Simulation summary

Y2TaNbO8 (space group C2) / DFT-PBE / avg. distance from Nb to its 4 NNs 1.898 Å / avg. distance from Ta to its 4 NNs 1.914 Å
Y3ICl2, 2D sheet / DFT-PBEsol (remark: doubtful: the cell and its end members may not have kept one structure) / mixing energy relative to isostructural YCl and YI sheets -8.096 meV per atom
LiVF3 (space group R3c) / DFT-PBEsol / maximum site-projected spin moment 2.679 Bohr magnetons
RuRhCoAl3 (010) (space group Amm2), 8.3 Å thick / DFT (r2SCAN) / E_surf 2.5 J/m2